When monoclinic P21/c ZrO2 with 6.25% cation-site Sc doping and 1.56% of O sites vacant for charge compensation (+3% biaxial strain relative to the polar phase's (001) plane, lowest-energy orientation for this phase, one Zr30Sc2O63 SQS cell) is calculated with r²SCAN+rVV10 (remark: not checked against measurements), the energy relative to the polar Pca21 film is -97.5 meV per formula unit.
When the reaction N-H* + HfCp(NMe2)3 → N-Hf(C5H5)(NMe2)2* + HNMe2 (first ligand exchange) on β-Si3N4(0001) surface with 6.0 NH2/nm² and 6.0 NH/nm² (lateral cell area of 1.50 nm²) is calculated with RPBE//r²SCAN+rVV10 (remark: r2SCAN+rVV10 missed its lab check on barriers), the activation barrier (from the adsorbed state) is 2.03 eV, the transition-state energy (relative to the separated reactants) is 2.59 eV and the reverse barrier (from the adsorbed products) is 0.14 eV.
When Hf(NMe2)4 adsorbed on hydroxylated monoclinic HfO2(-111), with 2.3 terminal OH, 2.3 bridging OH and 2.3 H2O per nm² (coverage 0.76 per nm², reacted: split into HfC6H19N3 (with H from the surface, on Hf and O) and C2H7N (with H from the surface, unbound), 1 Hf-N bond opened) is calculated with HSE06-D3//r²SCAN+rVV10 (remark: not checked against measurements; other products may be lower), the reactive adsorption energy from the gas (negative if exothermic) is -4.18 eV.
We ran r²SCAN+rVV10 on polar orthorhombic (Pca21) Hf0.5Zr0.5O2 with Ba on 3.12% of the cation sites and compensating vacancies on 1.56% of the O sites ((001) film at -3% biaxial strain, one quasi-random Zr16Hf15BaO63 cell) and found that its volume per cation site is 32.49 Å³, its mean polar displacement of the anions from their fluorite sites is 0.315 Å and its mean in-plane stress (positive if tensile) is -14.4 GPa.